DFT results

At the DFT-r2SCAN level, a Ga atom (with a share of the trapped electrons; neighbours O at 1.91, 1.93 and 1.94 Å; nearest metal Zn at 2.37 Å; 4.08 Å from the defect) at an O vacancy holding one H (charge -1; as H on metal; the missing O was bonded to 2 Ga and 2 Zn; nearest metals Ga at 1.6 Å, Ga at 2.1 Å, Zn at 2.4 Å, Zn at 3.3 Å and Zn at 3.4 Å) in a-GaZnO (Ga:Zn = 2:1) (remark: such values missed their lab check; a learned potential made the glass; metals trap two of the electrons; includes a lasting rearrangement of the glass) shows a C_Q(⁷¹Ga) of -30.8 MHz and a quadrupole asymmetry parameter η of 0.50.
At the DFT-r2SCAN level, a Ga atom (bonded to 5 O; 3.54 Å from the defect) at an O vacancy holding two H (charge 0; as two H on metals; the missing O was bonded to 3 Ga; nearest metals Ga at 1.8 Å, Ga at 2.1 Å, Ga at 2.2 Å, Ga at 3.1 Å and Zn at 3.4 Å) in a-GaZnO (Ga:Zn = 5:1) (remark: such values missed their lab check; a learned potential made the glass) shows a C_Q(⁷¹Ga) of 10.6 MHz and a quadrupole asymmetry parameter η of 0.71.